Computed values

Compound	Symmetry	Functional	Computed minimum vertical band gap [eV]
Ba4P2ClBr	P2/m	DFT-PBEsol	1.051